{"compound": "SiO2(101) (α-cristobalite, single SiOH: 4.9 nm⁻²)", "system": "surface O atom (bonded to H and Si, and to Sn of the adsorbate; donating an H bond to O; level with the adsorbate-free surface's top heavy atom) beside the adsorbed product of the step Sn-O-H* + HfCl4 → Sn-O-HfCl3* + HCl (earlier: SnCl4 binds at O-H and loses Cl as HCl, then H2O replaces the grafted group's Cl with OH, releasing HCl (three times)), adsorbate coverage of 0.61 per nm²", "method": "HSE06 ΔSCF on r²SCAN+rVV10 geometries", "remark": "its lab check passed, but had no case like this; the product may have lower forms", "O 1s core-level binding energy (CLBE, from the surface's pre-adsorption vacuum level, aligned to one measured peak) [eV]": 539.86, "ΔBE(O 1s) vs. the substrate peak [eV]": 1.91}